DFT-r2SCAN predicts that PdPb2 (I4/mcm) has a mass per unit volume of 12.20 g/cm3, an E_compound − E_competing phases of -3 meV atom⁻¹, an E_coh per atom of 3.46 eV per atom and a density of states at the Fermi level of 0.50 per eV per atom.

When Bi2O3 (α, monoclinic, P21/c) is measured, the band gap is 2.85 eV. DFT-HSE06 predicts that Bi₂O₃ (Pnma) has a computed band gap of 3.02 eV.

DFT-r2SCAN gives Li13W15N28 (R3) a volume per atom of 9.6 Å^3/atom.

DFT-r2SCAN predicts that HfRuSb (F-43m) (elements: metals) has a lowest antisite pair formation energy of 0.84 eV.

DFT-r2SCAN predicts that Tl₂NbV₅O₁₆ (P2₁/m) has a volume per atom of 15.1 Å^3/atom.

DFT-r2SCAN gives Co₇Ge₄ (Cmcm) a volume per atom of 12.0 Å^3/atom.

DFT-r2SCAN predicts that Sr₂FeCrO₈ (P-1) has a largest local moment of 1.27 μB, a spontaneous magnetization of 0.00 T and an energetic preference for ferromagnetism over the lowest-lying alternative ordering of -3 meV per magnetic atom.

r²SCAN+rVV10 gives C₃H₃N₃S₃ (P-1) a formation energy per atom of -0.05 eV per atom.

DFT-r2SCAN predicts that Ba₄Zr₃TeO₁₂ (Im-3m) has a formation energy per atom of -3.16 eV per atom.

r²SCAN+rVV10 predicts that KGaSe₂ (I4/mcm) has a formation energy per atom of -1.11 eV per atom.

DFT-r2SCAN predicts that Ba₃La₂Sc₅O₁₃ (P4/mmm) has a surface energy of the most stable facet and termination of 0.40 J/m² and a WF of the most easily formed facet in its most stable termination of 2.76 eV.

DFT-PBEsol predicts that SrY₉Ga₂S₈ (P2/m) has a shear modulus G of 52 GPa and a tensile modulus of 130 GPa.

DFT-r2SCAN gives the (111) surface of Zr3TeO8 (P1) a specific surface energy of 1.10 J/m².

r²SCAN+rVV10 predicts that Ba₃AuO₄ (I4/mmm) has a magnetization M of 0.00 μ_B/atom.

r²SCAN+rVV10 gives the ScSBr (11-20) surface (R3m) a specific surface energy of 0.78 J/m².

DFT-r2SCAN predicts that Ba₄Sc₆O₁₃ (Iba2) has a bulk modulus B0 of 109 GPa.